Computed values

Compound & Space group & Case & Theory & Remark & Result \\
\hline
CaMgOS & Pm & Pm order with 67% unlike pairs & PBEsol & doubtful: the cells may differ in a second way, such as a distortion that only some of them made, so their differences needn't come from the stated change & E − E(R3m ordering) -4.076 meV/atom \\
VCoSi (vanadium cobalt silicide) & #216 & +1% [001] uniaxial strain & AM05 & - & lowest zone-center optical phonon frequency (negative if imaginary) 309.1 cm^-1 \\
Ta2CrN3 & P-6m2 & at 4 GPa & LDA & doubtful & lattice parameter a 2.841 Å; lattice parameter c 8.163 Å; calculated density 13.27 g/cm^3; mean nearest-neighbour distance 2.113 Å; average distance from the Cr site to its 6 nearest neighbors 2.067 Å \\
Nb2Si3C5 & #160 & -2% [0001] uniaxial strain & PBE & - & computed band gap Eg 0.00 eV \\
NiSi (nickel monosilicide) & #216 & - & PBEsol & - & electronic DOS in a window of about ±0.2 eV centered on the Fermi energy 0.491 states/eV per atom; mean Fermi speed 8.322 10⁵ m/s \\
IrPt2NiSi4 (iridium platinum nickel silicide) & #6 & - & LDA & - & shortest Ni–neighbor distance in the first coordination shell 2.332 Å; first-shell Ni bond distance (max.) 2.857 Å \\
CaC2-type lutetium dicarbide & #139 & - & PBEsol & - & electronic DOS in a window of about ±0.2 eV centered on the Fermi energy 0.230 states/eV per atom; mean Fermi speed 10.27 10⁵ m/s \\
Pt-Pd-Ga compound PtPdGa2 & #123 & - & PBEsol & - & atomic volume 14.6 Å^3/atom \\
Ba3ZrHf2O9 (barium zirconium hafnium oxide) & #123 & - & HSE06 & - & computed band gap Eg 4.81 eV \\
SrMgF4 (strontium magnesium fluoride) & #36 & (001) in-plane biaxial strain of +2% & CHGNet 0.3.0 (machine-learned potential) & - & energy relative to the unstrained structure 2.578 meV/atom; average in-plane normal stress (+ tensile, − compressive) 1.520 GPa \\
wurtzite CdSe & P63mc & +3% uniaxial strain along [11-20], other dimensions held & MACE-MPA-0+D3(BJ) (machine-learned potential) & without LO-TO splitting & top zone-centre optical mode 168 cm^-1 \\
ordered Sn0.25Ge0.5Si0.25O2 & #5 & (100) in-plane biaxial strain of +3% & PBEsol & - & lattice parameter a 6.952 Å; b lattice parameter 7.223 Å; lattice parameter c 7.643 Å; calculated density 3.635 g/cm^3; mean nearest-neighbour distance 1.720 Å; shortest Ge–neighbor distance in the first coordination shell 1.745 Å \\
MnCoP & Pnma & - & LDA & doubtful & electronic DOS in a window of about ±0.4 eV centered on the Fermi energy 0.708 states/eV per atom \\
ordered Cd0.8Hg0.2Te & #160 & - & revPBE & doubtful: the gap is so narrow that the bands may be inverted & CBM effective mass 0.03 m0 \\
beta-quartz germania & #180 & - & RPBE & - & CBM effective mass 0.39 m0 \\
Cs2TiWCl6 (cesium titanium tungsten chloride) & #164 & - & PBEsol & - & formation energy per atom -1.38 eV/atom \\
rock-salt titanium carbide & - & (001) plane strained biaxially by +1.5%, remaining dimensions unchanged & GFN1-xTB (tight binding) & without LO-TO splitting & top zone-centre optical mode 378 cm^-1 \\
Li2AgNbO4 (lithium silver niobium oxide) & #187 & - & MACE-MPA-0 (machine-learned potential) & without LO-TO splitting & top zone-centre optical mode 694 cm^-1 \\
Re2Pt2SnSb (rhenium platinum tin antimonide) & #160 & - & PBEsol & - & formation energy per atom 0.62 eV/atom \\
Fe-Co-Ni compound Fe3Co2Ni & #164 & - & EAM (force field) & - & atomic volume 11.4 Å^3/atom \\
Hf-Co-Ni compound Hf5Co4Ni & #123 & (001) in-plane biaxial strain of +2% & PBEsol & - & strain along the (001) plane normal -1.889 % \\
MoSn3S8 & R-3m & - & rev-vdW-DF2 & doubtful: differences from other cells or methods may come from unequal k-meshes, smearings or other settings & net magnetic moment μ 0.14 Bohr magnetons per atom \\
fcc ruthenium & - & - & r²SCAN & - & electronic DOS in a window of about ±0.2 eV centered on the Fermi energy 1.058 states/eV per atom; mean Fermi speed 6.940 10⁵ m/s \\
ordered ZrGa1.5Al1.5 & #119 & (001) in-plane biaxial strain of -1.6% & PBE & - & electronic DOS in a window of about ±0.2 eV centered on the Fermi energy 0.233 states/eV per atom \\